DFT results

cubic Ag$_{4}$SnBi (No. 216), Si incorporated on the Bi sublattice, 1 in 4; r2SCAN+SOC (remark: doubtful: it includes the strain energy of another functional's geometry); substitution energy E$_{sub}$: 0.7 eV
cubic copper(I) tetracyanoborate (No. 215), As incorporated on the B sublattice, 1 in 4; DFT-HSE06; substitution energy E$_{sub}$: 4.3 eV
monoclinic KHBrI (No. 6), Cl incorporated on the I sublattice, 1 in 8; rVV10 (remark: doubtful: it includes the strain energy of another functional's geometry); substitution energy E$_{sub}$: -0.8 eV
monoclinic Ca$_{2}$La$_{2}$Ir (No. 10), Rh incorporated on the Ir sublattice, 1 in 6; optB88-vdW (remark: doubtful: it includes the strain energy of another functional's geometry); substitution energy E$_{sub}$: 0.1 eV
monoclinic La$_{4}$BiAs$_{2}$Se (No. 10), Mn incorporated on the Bi sublattice, 1 in 4; MACE-MPA-0 (machine-learned potential); substitution energy E$_{sub}$: 4.0 eV
orthorhombic Ba$_{3}$ZrTi$_{2}$O$_{9}$ (No. 38), H incorporated on the O sublattice (next to 1 Ti), 1 in 18; SevenNet-l3i5 (machine-learned potential); substitution energy E$_{sub}$: 4.1 eV
orthorhombic Fe$_{2}$CoPt$_{3}$Ni$_{2}$ (No. 47), Mn incorporated on the Fe sublattice, 1 in 8; DFT-r2SCAN; substitution energy E$_{sub}$: -0.5 eV
orthorhombic Y$_{3}$WO$_{7}$ (No. 20), N incorporated on the O sublattice (site 2 of 5), 1 in 28; DFT-PBEsol; substitution energy E$_{sub}$: 1.7 eV
orthorhombic RuRh$_{5}$Al$_{6}$ (No. 71), Ge incorporated on the Al sublattice (next to 6 Rh and 2 Ru), 1 in 12; rev-vdW-DF2 (remark: doubtful: it includes the strain energy of another functional's geometry); substitution energy E$_{sub}$: 1.8 eV
Ge5Si11 (Cm), Pb substituting for Si (site 11 of 11), 1 in 22; r2SCAN+SOC; substitution energy E$_{sub}$: 1.3 eV
orthorhombic MgCd$_{2}$O$_{3}$ (No. 36), Ag incorporated on the Cd sublattice, 1 in 12; DFT-PBEsol; substitution energy E$_{sub}$: 3.0 eV
monoclinic ordered In$_{0.2}$Ga$_{0.8}$P$_{0.8}$As$_{0.2}$ (No. 8), Sn incorporated on the Ga sublattice (site 3 of 4), 1 in 12; DFT-PBEsol; substitution energy E$_{sub}$: 1.6 eV
Y5Zr3N8 (R-3m), Bi substituting for Zr, 1 in 6; OFR2 (remark: doubtful: it includes the strain energy of another functional's geometry); substitution energy E$_{sub}$: 6.1 eV
rhombohedral Nb$_{2}$Zn$_{3}$Ga (No. 166), Hf incorporated on the Nb sublattice, 1 in 8; optB88-vdW (remark: doubtful: it includes the strain energy of another functional's geometry); substitution energy E$_{sub}$: -0.3 eV
beta-NbPt$_{3}$, Cd incorporated on the Nb sublattice (site 2 of 2), 1 in 8; DFT-r2SCAN; substitution energy E$_{sub}$: 1.9 eV
PtCu3 (Pm-3m), As substituting for Cu, 1 in 24; DFT-r2SCAN; substitution energy E$_{sub}$: -0.2 eV
hexagonal zirconium disulfide (No. 186), Cl incorporated on the S sublattice (site 1 of 2), 1 in 16; rVV10; substitution energy E$_{sub}$: -0.3 eV
hexagonal Ti$_{3}$Ir$_{2}$NiAl$_{3}$ (No. 189), Si incorporated on the Al sublattice, 1 in 9; DFT-HSE06; substitution energy E$_{sub}$: -0.1 eV
cubic ordered Cd$_{0.75}$Zn$_{0.25}$Se (No. 215), In incorporated on the Zn sublattice, 1 in 4; r2SCAN+D3(BJ) (remark: doubtful: it includes the strain energy of another functional's geometry); substitution energy E$_{sub}$: 1.1 eV
cubic HfIr$_{2}$Zn (No. 225), Al incorporated on the Zn sublattice, 1 in 8; DFT-r2SCAN (remark: doubtful); substitution energy E$_{sub}$: -1.0 eV
orthorhombic TiMo$_{5}$IrAg (No. 25), Pt incorporated on the Ag sublattice, 1 in 4; vdW-DF-cx (remark: doubtful: it includes the strain energy of another functional's geometry); substitution energy E$_{sub}$: -2.1 eV
tetragonal Ba$_{2}$RhAgN (No. 123), Mn incorporated on the Ag sublattice, 1 in 6; DFT-HSE06; substitution energy E$_{sub}$: 1.5 eV
TiRu2NiAl2 (P4mm), Sn substituting for Al (next to 5 Al, 4 Ni, 4 Ru and 1 Ti), 1 in 8; DFT-r2SCAN; substitution energy E$_{sub}$: 1.3 eV
tetragonal strontium orthostannate (No. 138), Au incorporated on the Sn sublattice, 1 in 4; DFT-HSE06 (remark: doubtful); substitution energy E$_{sub}$: 6.6 eV